Computed values

hybrid DFT (HSE06) run on CuHgInTe3 in P21 finished: calculated min. direct gap = 0.68 eV, density = 6.57 g/cm3, energy above the convex hull of competing phases = 10 meV/atom